Crystal; Space group; System; Method; Remark; Result
NbHf5N6; P-3m1, trigonal; -; SCAN; -; mean density of states in a window of roughly ±0.4 eV centred on EF 0.302 states/eV per atom
TaTi2Si3C6; P3m1; -; DFT (r2SCAN); doubtful: the average over energy may be far from the value at the Fermi level itself, and can even change the other way; mean density of states in a window of roughly ±0.4 eV centred on EF 0.167 states/eV per atom
ordered PtS0.25SeTe0.75; Pm, monoclinic; sheared by +1.2% between the [010] and [001] axes; PBE+D3(BJ); doubtful; mean density of states in a window of roughly ±0.4 eV centred on EF 0.311 states/eV per atom
CrCd2O4; Fmmm, orthorhombic; -; DFT (r2SCAN); "not the ground state; doubtful"; mean density of states in a window of roughly ±0.4 eV centred on EF 0.283 states/eV per atom
ordered Nb4NiSn0.5Si0.5; P422, tetragonal; (110) in-plane biaxial strain of +2.25%, no out-of-plane cell relaxation; DFT (PBEsol); -; "mean density of states in a window of roughly ±0.4 eV centred on EF 0.933 states/eV per atom; E_strain 20.51 meV atom⁻¹; mean in-plane normal stress in the tension-positive convention 8.935 GPa"
Bi2Pt8Te; P4/mmm, tetragonal; -; LDA (VWN); -; mean density of states in a window of roughly ±0.4 eV centred on EF 0.434 states/eV per atom
ordered Ta0.375Nb0.625N; P3m1, trigonal; under biaxial strain of -1.6% in the (0001) plane; DFT (PBEsol); -; "mean density of states in a window of roughly ±0.4 eV centred on EF 0.095 states/eV per atom; E_strain 14.27 meV atom⁻¹; mean in-plane normal stress in the tension-positive convention -13.49 GPa"
FeCo; Fd-3m, cubic; -; RPBE; doubtful; mean density of states in a window of roughly ±0.4 eV centred on EF 1.150 states/eV per atom